Calculated properties

- AlSb (aluminium antimonide), temperature: 600: Boltzmann equation in r2SCAN+rVV10 mean lattice thermal conductivity at 600 K by the Boltzmann equation in r2SCAN 22.90 W/(m K), lattice thermal conductivity in its worst direction at 600 K by the Boltzmann equation in r2SCAN 22.90 W/(m K), ratio of the best direction's lattice thermal conductivity to the worst's at 600 K by the Boltzmann equation in r2SCAN 1.00, mean width of the phonons, as a share of their frequency, at 600 K by the Boltzmann equation in r2SCAN 0.62 %, share of the lattice thermal conductivity that is tunnelling between modes at 600 K by the Boltzmann equation in r2SCAN 0.78 %
- Cs8Ta6O19 (space group I4/m), temperature: 600: Boltzmann equation in r2SCAN mean lattice thermal conductivity at 600 K by the Boltzmann equation in r2SCAN 0.41 W/(m K), lattice thermal conductivity in its worst direction at 600 K by the Boltzmann equation in r2SCAN 0.39 W/(m K), ratio of the best direction's lattice thermal conductivity to the worst's at 600 K by the Boltzmann equation in r2SCAN 1.09, mean width of the phonons, as a share of their frequency, at 600 K by the Boltzmann equation in r2SCAN 7.70 %, share of the lattice thermal conductivity that is tunnelling between modes at 600 K by the Boltzmann equation in r2SCAN 62.00 %
- rhombohedral platinum tin sulfide Pt₁₆Sn₁₆S₁₅ (space group R3, #146), temperature: 600, grain: 50: Boltzmann equation in r2SCAN mean lattice thermal conductivity at 600 K by the Boltzmann equation in r2SCAN 2.57 W/(m K), lattice thermal conductivity in its worst direction at 600 K by the Boltzmann equation in r2SCAN 2.37 W/(m K), ratio of the best direction's lattice thermal conductivity to the worst's at 600 K by the Boltzmann equation in r2SCAN 1.26, mean width of the phonons, as a share of their frequency, at 600 K by the Boltzmann equation in r2SCAN 1.14 %, share of the lattice thermal conductivity that is tunnelling between modes at 600 K by the Boltzmann equation in r2SCAN 7.64 %, mean lattice thermal conductivity in grains of 50 nm at 600 K by the Boltzmann equation in r2SCAN 1.21 W/(m K)